PBEsol run on TaNb3 (space group Fm-3m), (110) surface, 4.7 Å film (remark: doubtful: it includes the strain energy of another functional's geometry) finished: specific surface energy = 2.40 J/m²
PBEsol run on Mg3CdF8 (space group Pm-3m) finished: cell volume per atom = 10.8 Å³ per atom
revPBE run on MnP-type nickel monosilicide (100), slab thickness = 5.2 Å (remark: doubtful: it includes the strain energy of another functional's geometry) finished: specific surface energy = 2.05 J/m²
PBE run on trigonal TiSiC2 (space group P3m1) finished: cell parameter a = 3.249 angstrom, unit cell dimension c = 5.158 angstrom, density ρ = 3.521 g/cc, mean nearest-neighbour (NN) spacing = 1.926 angstrom, mean separation ⟨d⟩ between titanium and its 4 closest neighbors = 2.016 angstrom